AgSb2 (space group P-3m1) was studied in hybrid DFT (HSE06), where its enthalpy of formation equals 0.12 eV/atom.
Within PET-MAD-S 1.6 (machine-learned potential), orthorhombic Pt2Ta (space group Immm, orthorhombic) ([100], [010] shear strain component = +3.6%) (remark: without LO-TO splitting) is found to have a highest-frequency Γ mode without LO–TO splitting of 167 cm⁻¹.
Within r2SCAN+SOC, tetragonal HfPb2Se4 (space group I4/mmm, tetragonal) is found to have a V/N of 29.0 A^3/atom.
Within hybrid DFT (HSE06), tetragonal SnNiBaGe2 (space group I4mm, tetragonal) is found to have an enthalpy of formation of -0.43 eV/atom.
Within DFT-PBEsol, tetragonal AlCs2Cl5 (space group I4mm, tetragonal) (remark: doubtful) is found to have a reciprocal of the direction-averaged inverse hole effective mass of 2.759 m0.
Within MACE-MPA-0 (machine-learned potential), CoPt4Ni (space group P4/mmm) (+0.75% uniaxial strain along [100]) (remark: without LO-TO splitting) is found to have a highest-frequency Γ mode without LO–TO splitting of 227 cm⁻¹.
rhombohedral Ga2BiLaO6 (space group R3, rhombohedral) was studied in HSE06+BSE, where its BSE refractive index at 589 nm equals 2.405.
Within SevenNet-0 (machine-learned potential), tetragonal TaAsO5 (space group P4/n, tetragonal) is found to have a Voigt–Reuss–Hill shear modulus of 55.10 GPa, a Hill-averaged Young's modulus of 129.5 GPa, an elastic constant C11 of 167.0 GPa, an elastic constant C12 of -19.04 GPa, an elastic constant C13 of 40.14 GPa and an elastic constant C33 of 147.8 GPa.
Within PBEsol+DMFT, orthorhombic Al2Co3Ge (space group Cmmm, orthorhombic) is found to have a largest paramagnetic-state d-shell local moment at long times of 0.300 μ_B, an instantaneous d-shell moment (maximum over sites) of 1.348 μ_B and a quasiparticle mass enhancement of 1.601.
Within B1WC, monoclinic SnMg2Te2Se2 (space group P2, monoclinic) (under 6 GPa) is found to have a calculated minimum direct band gap of 0.673 eV.
Within hybrid DFT (HSE06), orthorhombic VNaTe3 (space group C2221, orthorhombic) (remark: doubtful: it relaxed to a cell whose proportions differ from the given one's by over 8%) is found to have a V/N of 30.5 A^3/atom.
tetragonal LaGe2TaO8 (space group I-4, tetragonal) was studied in HSE06+BSE (remark: doubtful), where its binding energy of the lowest zero-momentum exciton equals 0.719 eV, its photon energy of the first optically allowed exciton resonance equals 4.395 eV and its BSE refractive index at 589 nm equals 2.210.
Within GW (G0W0@HSE06), monoclinic Sn2Cs2BrCl5 (space group Cm, monoclinic) is found to have a calculated minimum direct band gap of 4.774 eV.
Within DFT (r2SCAN), InGa2As3 (space group Pmm2) is found to have a calculated minimum direct band gap of 0.457 eV.
rhombohedral AlScBi2O6 (space group R3, rhombohedral) was studied in SCAN, where its electron effective mass m* equals 0.53 m0.
SbTe5 (space group P2/m) (+3% biaxial strain in the (001) plane) was studied in hybrid DFT (HSE06), where its strain energy Es equals 7.639 meV per atom and its mean in-plane stress (negative in compression) equals 1.239 GPa.
Within RPA@r2SCAN, Sc2TiN3 (space group P-3m1) is found to have an enthalpy of formation of -1.97 eV/atom.
Within DFT (LDA), tetragonal Zn2CdMgS4 (space group I-42m, tetragonal) (ε = +1.5% along [110], all other strain components zero) is found to have a calculated minimum direct band gap of 1.763 eV.
BaCaIn2N2 (space group Imma) (on the lattice of BaSrIn2N2) was studied in DFT (LDA), where its near-Fermi-level density of states (DOS, window half-width ≈ 0.4 eV) equals 0.200 states/eV per atom.
orthorhombic W3HfB4 (space group Pmm2, orthorhombic) was studied in PET-OMAD-S (machine-learned potential), where its Voigt–Reuss–Hill shear modulus equals 170.3 GPa, its Hill-averaged Young's modulus equals 423.7 GPa, its isotropic Poisson ratio (VRH) equals 0.244, its longitudinal wave velocity of the polycrystalline aggregate equals 5.803 km s⁻¹, its polycrystalline transverse sound velocity equals 3.377 km s⁻¹ and its θD from the mean sound velocity equals 505.5 K.
Within DFT (r2SCAN), KOsF6 (space group R-3m) (remark: without LO-TO splitting) is found to have a highest-frequency Γ mode without LO–TO splitting of 682 cm⁻¹.
half-Heusler CdNaAs was studied in DFT (LDA), where its enthalpy of formation equals -0.34 eV/atom.
Within optB88-vdW, tetragonal TiScMg (space group P4/nmm, tetragonal) is found to have an enthalpy of formation of 0.02 eV/atom.
Within LC-ωPBE, orthorhombic TaGa2SbO8 (space group Cmmm, orthorhombic) is found to have a calculated VBM–CBM gap of 9.15 eV.
Within DFT (r2SCAN), monoclinic Cu2B2S3Se (space group C2, monoclinic) ((001) biaxial strain, ε = +1%) is found to have a maximum first-shell bond length around copper of 2.384 Å and an out-of-plane strain ε⊥ for the (001) orientation of -0.741 %.
Within DFT-PBEsol, Cd4SSe2Te (space group I-42m) is found to have a bulk elastic modulus of 51 GPa.
Sn2GeSe3 (space group P3m1) (-0.8% biaxial strain in the (11-20) plane) was studied in SOGGA11 (remark: doubtful: differences from other cells or methods may come from unequal k-meshes, smearings or other settings; without LO-TO splitting), where its highest-frequency Γ mode without LO–TO splitting equals 184 cm⁻¹.
Within DFT (r2SCAN), cubic Zn2HfMg (space group Fm-3m, cubic) is found to have an enthalpy of formation of -0.15 eV/atom.
Within PBEsol+DMFT, hexagonal InNi6Sb (space group P-6m2, hexagonal) (with the lattice vectors of Pd6InSb) is found to have a largest paramagnetic-state d-shell local moment at long times of 0.318 μ_B, an instantaneous d-shell moment (maximum over sites) of 1.026 μ_B and a quasiparticle mass enhancement of 2.399.
Within DFT-PBEsol, In2GaAsBi2 (space group I-4m2) is found to have an enthalpy of formation of 0.00 eV/atom.
Within DFT-PBEsol, LaScPS (space group R3m) is found to have a bulk elastic modulus of 91 GPa.
tetragonal Ac2SeSBr2 (space group P-4m2, tetragonal) was studied in PET-OMat-S (machine-learned potential), where its enthalpy of formation equals -2.16 eV/atom.